Calculated properties

[WC] Al6 As1 P5 (C222, No. 21): hole eff. mass (directional harmonic avg.) = 0.314 m_e
[r2SCAN meta-GGA] silicon(IV) oxide (P2₁/c, No. 14), (100) in-plane biaxial strain of +1.5%, no out-of-plane cell relaxation: static k value = 3.8; vs experiment: unstrained SiO2 (amorphous): static permittivity = 3.78 (298 K)
[MACE-MPA-0 (machine-learned potential)] diindium selenide (P-3m1, No. 164), -1.5% (11-20) biaxial strain (remark: without LO-TO splitting): highest Γ-point phonon frequency = 103 1/cm
[HSE06 hybrid DFT] Ba1 Rb2 Se4 Th1 (P2/m, No. 10): theoretical band gap = 2.76 eV
[DFT (PBEsol)] Au1 In3 Zr4 (P4/mmm, No. 123) (remark: without LO-TO splitting): highest Γ-point phonon frequency = 194 1/cm
[DFT (PBEsol)] Co1 W1 (P4/mmm, No. 123): ΔE_f = 0.01 eV per atom
[LAK] C4 Hf1 Sn1 Zr2 (P3m1, No. 156): theoretical band gap = 1.28 eV
[DD-RSH-CAM] As1 Ga4 In2 N1 P4 (P1, No. 1), +1% (100) biaxial strain: theoretical E_g^dir = 0.886 eV
[DFT (PBEsol)] disodium tetrachloromercurate (Cmmm, No. 65) (remark: without LO-TO splitting): highest Γ-point phonon frequency = 206 1/cm
[mBEEF] F6 Mg1 Na1 Rb2 (Fm-3m, No. 225) (remark: doubtful: the average over energy may be far from the value at the Fermi level itself, and can even change the other way): DOS near E_F (about ±0.2 eV) = 1.658 states/eV per atom
[rSCAN] S2 Te1 Zn3 (P3m1, No. 156) (remark: doubtful: it includes the strain energy of another functional's geometry): ΔE_f = -0.78 eV per atom
[DFT-LDA] Ag1 Br6 Cu1 (R-3, No. 148): incompressibility = 30 GPa
[r2SCAN+D3(BJ)-ATM] Be2 Cd1 Se4 Zn1 (Pm, No. 6): Γ-point frequency of the computational cell's topmost phonon branch = 532.6 1/cm, ΔE_mix vs. Pmn21 BeZnSe₂ and Pmn21 BeCdSe₂ = 7.227 meV/atom
[DFT-LDA] Ca3 N1 P1 (P6₃/mmc, No. 194): Γ-point frequency of the computational cell's topmost phonon branch = 671.9 1/cm
[DFT (PBEsol)] In1 N4 Sc1 Y2 (P4/mmm, No. 123): frequency of the lowest Γ-point optical mode (negative values denote imaginary frequencies) = -167.8 1/cm
[MACE-MPA-0 (machine-learned potential)] Ni1 Si1 Zr2 (P2₁/m, No. 11): incompressibility = 125 GPa
[PBEsol+SOC] ZrPtSn (P-62m) (remark: doubtful: it includes the strain energy of another functional's geometry): ΔE_f = -0.84 eV per atom
[r2SCAN meta-GGA] Cd1 Se1 Te3 Zn3 (R3m, No. 160): hole eff. mass (directional harmonic avg.) = 0.240 m_e
[DFT (PBEsol)] Al1 Ir2 Sc1 (P4/mmm, No. 123): atomic volume = 14.7 Å³ per atom
[DFT-LDA] Be5Se2Te3 (I-4m2): atomic volume = 19.4 Å³ per atom
[SevenNet-l3i5 (machine-learned potential)] C1 Hf2 N3 Ta2 (P3m1, No. 156): frequency of the lowest Γ-point optical mode (negative values denote imaginary frequencies) = 72.56 1/cm
[BEEF-vdW] Ge3 S1 Se1 Te4 (P3m1, No. 156) (remark: doubtful: it relaxed to a cell whose proportions differ from the given one's by over 8%): theoretical band gap = 0.00 eV
[DFT (PBEsol)] Ga1 Nb1 Ru3 Ti1 (Amm2, No. 38): ΔE_f = -0.54 eV per atom
[DFT (PBEsol)] Mg4 O9 Ta2 (P6₃/m, No. 176): single-crystal elastic constant C33 = 180.1 GPa, single-crystal elastic constant C44 = 49.36 GPa, Hill-averaged Poisson ratio = 0.279, aggregate compressional wave velocity V_P = 5.982 km/s, transverse acoustic velocity v_T in polycrystalline form = 3.313 km/s, elastic Debye temperature θ_D = 492.7 K